Computed values

When ZnMoHf2 (space group P4/mmm, #123) is calculated with r²SCAN, the interband imaginary permittivity ε″ at 3 eV is 20 and the interband imaginary permittivity ε″ at 5 eV is 12.
When NaPt2Ga2 (space group P4/mbm) is calculated with r²SCAN, the interband imaginary permittivity ε″ at 3 eV is 8.0 and the interband imaginary permittivity ε″ at 5 eV is 8.2.
We ran r²SCAN on Zr6CN2 (space group P-31m, #162) and found that its interband imaginary permittivity ε″ at 3 eV is 11 and its interband imaginary permittivity ε″ at 5 eV is 8.9.
When Rh3Y2Sb (space group P63/mmc, #194) is calculated with r²SCAN, the interband imaginary permittivity ε″ at 0.5 eV is 79, the interband imaginary permittivity ε″ at 0.75 eV is 37, the interband imaginary permittivity ε″ at 1 eV is 32, the interband imaginary permittivity ε″ at 1.25 eV is 27, the interband imaginary permittivity ε″ at 1.5 eV is 25 and the interband imaginary permittivity ε″ at 2 eV is 27.
When Sr3Zn2Ga3 (space group Cmcm) is calculated with r²SCAN, the interband imaginary permittivity ε″ at 3 eV is 10 and the interband imaginary permittivity ε″ at 5 eV is 3.9.
We ran r²SCAN on LaFe2Ga2C (space group P4/mmm) and found that its interband imaginary permittivity ε″ at 3 eV is 14 and its interband imaginary permittivity ε″ at 5 eV is 10.
When In2VTi3 (space group P-3m1, #164) is calculated with r²SCAN, the interband imaginary permittivity ε″ at 0.5 eV is 36, the interband imaginary permittivity ε″ at 0.75 eV is 29, the interband imaginary permittivity ε″ at 1 eV is 28, the interband imaginary permittivity ε″ at 1.25 eV is 29, the interband imaginary permittivity ε″ at 1.5 eV is 26 and the interband imaginary permittivity ε″ at 2 eV is 22.
When PtLa2Sr (space group R-3m, #166) is calculated with r²SCAN, the interband imaginary permittivity ε″ at 0.5 eV is 59, the interband imaginary permittivity ε″ at 0.75 eV is 48, the interband imaginary permittivity ε″ at 1 eV is 38, the interband imaginary permittivity ε″ at 1.25 eV is 26, the interband imaginary permittivity ε″ at 1.5 eV is 16 and the interband imaginary permittivity ε″ at 2 eV is 9.6.